Calculated properties

- hcp Hf (space group P63/mmc): PBE total magnetic moment per atom 0.00 Bohr magnetons per atom
- Cs2CuAuCl6 (space group I4/mmm): HSE06 with spin-orbit coupling calculated energy band gap 0.88 eV
- Ag₂FeSnS₄ (space group I4̄, tetragonal): r2SCAN theoretical density 4.69 g/cc, atomization energy per atom 3.58 eV per atom [experiment: Ag2FeSnS4 (hocartite, tetragonal, I-42m): density = 4.77 g/cm³]
- SiI₂ (space group P1̄, triclinic): rev-vdW-DF2 theoretical density 4.17 g/cc, decomposition energy (negative if stable) 210 meV per atom
- BaMnO₂ (space group P4/mmm, tetragonal): r2SCAN+rVV10 highest magnetic moment on any atom 3.03 μB, μ_0M_s 0.00 T, magnitude of the spin polarisation P at the Fermi energy 0.0 %, ferromagnetic stabilization energy relative to the lowest competing magnetic order -20 meV per magnetic atom
- Na₂NiIO₆ (space group R3, rhombohedral): a learned potential, which relaxed it where DFT didn't volume from machine-learning force field relaxation without DFT refinement 11.80 Å³ per atom, formation energy of the structure optimised solely with a machine-learnt potential -1.103 eV per atom, MLIP E_hull (MLIP-relaxed structure) 2 meV per atom
- SiHCl₃ (space group P6₃, hexagonal): HSE06 calculated energy band gap 7.43 eV
- Li₂RaSnS₄ (space group I4̄2m, tetragonal): HSE06 calculated smallest direct gap 3.66 eV